DFT results

formula & case & theory & remark & log10 of the reactive sticking probability at 300 °C, assuming no blocking by the layer \\
\hline
reaction Ru(dmpd)2* → Ru(dmpd)* + dmpd* on Ru(0001) precovered with 5.0 O per nm² & 1.59 nm² cell, dmpd: 2,4-dimethylpentadienyl & harmonic transition-state theory on RPBE//rev-vdW-DF2 & any barrier to entering the layer is left out; DFT didn't follow the whole path; may be too fast, as any rise to the separated fragments isn't counted & -24.7 \\